First-principles data

Ca4Ir4Ga2SiGe (I4mm, #107) | MACE-MPA-0 (machine-learned potential) | formation enthalpy -0.67 eV/atom
MgCoF5 (C2/c, #15), neutral F vacancy (site 3 of 3), 28 atoms per supercell | r2SCAN meta-GGA (remark: not the ground state) | total magnetization of the cell 15 μB | maximum local spin moment 3.134 μB
SrSnO2 (Pmmn, #59) | r2SCAN meta-GGA | directional harmonic mean hole mass ⟨1/m_h*⟩⁻¹ 1.623 mₑ
Ti3Mo (Imma) | DFT (PBEsol) | atomic volume 15.9 Å3/atom
PtPd3Ag2(100) (P2_1/m, #11), 7.9 Å thin film | DFT (PBEsol) | WF 5.28 eV
Sc6SiAs2Se3 (C2/m, #12), neutral As vacancy, 36 atoms per supercell | BEEF-vdW | DOS near E_F (about ±0.4 eV) 0.408 states/eV per atom
Co2ZrSi2 (I4/mmm), Cd substituting for Zr, 1 in 5 | r2SCAN meta-GGA | DOS near E_F (about ±0.4 eV) 0.479 states/eV per atom
ZrSnSe4 (I-4), Nb substituting for Sn, 1 in 5 | r2SCAN meta-GGA | calculated widest band gap in the vicinity of the Fermi level 1.352 eV | calculated E_gap (HOMO-LUMO) 0.000 eV